First-principles data

c-elemental silicon, Au–Fe complex (Au_Si–Fe_i), charge -1, spin 2, about Cs symmetry, nucleus: Si with 4 Si at 2.34 to 2.41 Å and 1 Fe at 2.57 Å, 2.57 Å from the atom with the most spin; PBEsol on HSE06 geometries (remark: the ground state is unsure; another electronic state than HSE06's; not a gapped ground state in this method); integrated spin magnetization in the atom's Voronoi volume 0.059 electrons
monoclinic HfO2 (P21/c), Lu on Hf's site next to W on Hf's site, charge 0, spin 1/2, about C1 symmetry, nucleus: Hf with 7 O at 2.04 to 2.32 Å, 3.41 Å from the atom with the most spin; r2SCAN on HSE06 geometries; integrated spin magnetization in the atom's Voronoi volume 0.010 electrons
wurtzite AlN (P63mc), Y on Al's site next to a vacancy of Al, charge -2, spin 1/2, about Cs symmetry, nucleus: Y with 4 N at 2.17 to 2.26 Å, part of the defect, 4.51 Å from the atom with the most spin; r2SCAN on HSE06 geometries; integrated spin magnetization in the atom's Voronoi volume 0.002 electrons
4H-carborundum, Tc incorporated on the Si sublattice (TcSi), 4H polytype, charge 0, spin 1/2, on the quasi-cubic site of Si, about C1 symmetry, nucleus: Si with 4 C at 1.87 to 1.89 Å, 3.12 Å from the atom with the most spin; HSE; integrated spin magnetization in the atom's Voronoi volume 0.014 electrons; integrated s spin density inside the atomic PAW sphere 0.004 electrons; local p-channel spin population (PAW-sphere projection) 0.008 electrons; d-orbital spin population in the atom's PAW sphere 0.001 electrons
3C-gallium monophosphide, Cd–Cd complex (CdGa–CdGa), charge -1, spin 1/2, about C2v symmetry, nucleus: P with 4 Ga at 2.35 to 2.36 Å, 6.61 Å from the atom with the most spin, mean of 4 alike; PBEsol on HSE06 geometries; integrated spin magnetization in the atom's Voronoi volume 0.015 electrons
HfSiO4 (I41/amd), F on O's site next to Si on Hf's site, charge +2, spin 1/2, about C1 symmetry, nucleus: Si with 5 O at 1.69 to 1.93 Å and 1 Si at 2.52 Å, part of the defect, 3.15 Å from the atom with the most spin; PBEsol on HSE06 geometries; integrated spin magnetization in the atom's Voronoi volume -0.002 electrons
hexagonal La2O3 (P-3m1), F on O's site next to a vacancy of La, charge -3, spin 1/2, on the O site with 4 La at a mean 2.39 Å, about Cs symmetry, nucleus: La with 7 O at 2.32 to 2.72 Å, 6.75 Å from the atom with the most spin; r2SCAN on HSE06 geometries; integrated spin magnetization in the atom's Voronoi volume 0.006 electrons
alpha-quartz silicon(IV) oxide, Sn–Na complex (Sn_Si–Na_i), charge 0, spin 1/2, about C1 symmetry, nucleus: Si with 4 O at 1.60 to 1.63 Å, 3.11 Å from the atom with the most spin; HSE; integrated spin magnetization in the atom's Voronoi volume 0.000 electrons; integrated s spin density inside the atomic PAW sphere -0.001 electrons; local p-channel spin population (PAW-sphere projection) -0.001 electrons; d-orbital spin population in the atom's PAW sphere 0.001 electrons
cubic Y2O3 (Ia-3), N on O's site next to N on O's site, charge +2, spin 1, about C2 symmetry, nucleus: Y with 5 O at 2.17 to 2.28 Å and 1 N at 2.56 Å, 2.56 Å from the atom with the most spin, mean of 4 alike; HSE; integrated spin magnetization in the atom's Voronoi volume 0.027 electrons; integrated s spin density inside the atomic PAW sphere 0.004 electrons; local p-channel spin population (PAW-sphere projection) 0.015 electrons; d-orbital spin population in the atom's PAW sphere 0.018 electrons; f-electron spin density integrated over the atomic PAW sphere 0.004 electrons
beta-trisilicon tetranitride, Hf–Mg complex (HfSi–MgSi), charge -1, spin 1/2, about Cs symmetry, nucleus: Si with 4 N at 1.69 to 1.72 Å, 1.69 Å from the atom with the most spin; DD-PBE0 on HSE06 geometries; integrated spin magnetization in the atom's Voronoi volume 0.009 electrons
α-germanium, Ti interstitial defect (Ti_i), at the measured lattice, charge +1, spin 3/2, about Td symmetry, nucleus: Ge with 4 Ge at 2.44 to 2.45 Å, 4.71 Å from the atom with the most spin, mean of 12 alike; DD-PBE0 on HSE06 geometries; integrated spin magnetization in the atom's Voronoi volume 0.006 electrons
monoclinic zirconium(IV) oxide (#14), Cl–H complex (Cl_O–H_i), charge -1, spin 1/2, on the O site with 3 Zr at a mean 2.09 Å, about C1 symmetry, nucleus: Zr with 6 O at 2.04 to 2.38 Å, 1 H at 2.11 Å and 1 Cl at 2.73 Å, 3.56 Å from the atom with the most spin; r2SCAN on HSE06 geometries; integrated spin magnetization in the atom's Voronoi volume 0.029 electrons